1. Sr₂ZrO₂Se₂ (#139): HSE06 energy of formation -2.68 eV/atom
2. BaYSe₂Cl (#123): r2SCAN bulk modulus 49 GPa
3. LiAg₂TaSe₄ (#82), uniaxial [100] strain of -4.5%, laterally clamped: SG4 (remark: doubtful) mean electron mass 0.75 m_e
4. rock-salt indium nitride, same cell size and shape as HfN: PBEsol shear modulus (Hill average) 140.8 GPa, Young's modulus (Hill average) 362.7 GPa, elastic constant C11 481.9 GPa, elastic constant C12 187.7 GPa, elastic constant C44 136.7 GPa
5. Ba2SrZr2HfO9 (P-3m1): SevenNet-0 (machine-learned potential) shear modulus (Hill average) 89.25 GPa, Young's modulus (Hill average) 225.2 GPa, elastic constant C11 274.2 GPa, elastic constant C12 95.30 GPa, elastic constant C13 103.5 GPa, elastic constant C33 264.4 GPa
6. Zr2TaTe6 (C2/m), +1.5% shear strain between [100] and [010]: rev-vdW-DF2 density of states within about 0.2 eV of the Fermi level 0.481 states/eV per atom, energy relative to the unstrained cell 0.569 meV/atom, shear stress 0.421 GPa
7. ZrIrCo₄ (#216), +0.5% [001] uniaxial strain: OFR2 density of states within about 0.2 eV of the Fermi level 1.144 states/eV per atom, spin polarisation near the Fermi level -61.01 %, largest spin moment on one atom 1.533 μB
8. MnS₆F₂ (#12), opposite spins on successive (110) layers: r²SCAN+rVV10 largest spin moment on one atom 4.552 μB, energy relative to the ferromagnetic start -22.18 meV per Mn atom